At the r2SCAN level, Rb2LiIrBr6 in P-3m1 (+1.2% biaxial strain in the (11-20) plane) shows a static k value of 8. At the PBEsol level, rhombohedral Na2LaO6I in No. 148 shows a static k value of 17. At the r2SCAN level, rhombohedral CdSiBr6 in No. 148 shows a static k value of 16. According to PBEsol, monoclinic KTl2TaO4 in No. 8 ((001) plane strained biaxially by -1.5%, remaining dimensions unchanged) has a static k value of 14. At the PBEsol level, LaScTa2O8 in C2 (-2% biaxial strain in the (100) plane) shows a static k value of 29. At the r2SCAN level, Ga2Te3 in Cm (remark: doubtful) shows a static k value of 12. At the r2SCAN+D4 level, monoclinic Rb2TeS2F4 in No. 12 shows a static k value of 6. According to r2SCAN, tetragonal GaAl4P2As3 in No. 119 (uniaxial [110] strain of -1.5%) has a static k value of 10. At the PBEsol level, SrPbCdO2Cl2 in Cm shows a static k value of 15. According to r2SCAN, beta′-MoO3 (biaxially strained by -1% in the (001) plane) has a static k value of 67. In the lab, unstrained MoO3 (Pnma) shows a static permittivity of 35 (298 K). According to PBEsol, Ba6HfO8 in Fm-3m (at 4 GPa) has a static k value of 22. At the r2SCAN level, monoclinic Mg2BN2I in No. 15 shows a static k value of 9. At the r2SCAN level, scheelite-type ZrGeO4 (biaxially strained by +1.5% in the (001) plane) shows a static k value of 18. According to r2SCAN, monoclinic ordered Ga0.5Al0.5P in No. 12 (at 2 GPa) (remark: doubtful) has a static k value of 11. According to r2SCAN+D3(BJ), tetragonal Cs2LiAuF6 in No. 139 has a static k value of 10. At the PBEsol level, cubic NaCa4B3N6 in No. 229 shows a static k value of 16. At the r2SCAN level, tetragonal ordered CaSe0.8Te0.2 in No. 87 (biaxially strained by -2% in the (001) plane) shows a static k value of 11. According to r2SCAN, monoclinic Ba3Ca2SnS6 in No. 5 has a static k value of 22. According to r2SCAN+D4, CuGaBr4 in C2 has a static k value of 5. According to PBEsol, CsPH2 in Imm2 has a static k value of 7. At the PBEsol level, Na4GaICl4 in C2/m shows a static k value of 14. According to PBEsol, rhombohedral CaZn2SeO6 in No. 146 has a static k value of 18. At the PBEsol level, Mg4GeSe5 in I4/m (+0.5% biaxial strain in the (001) plane) shows a static k value of 52. According to PBEsol, tetragonal RbNaTe in No. 129 has a static k value of 9.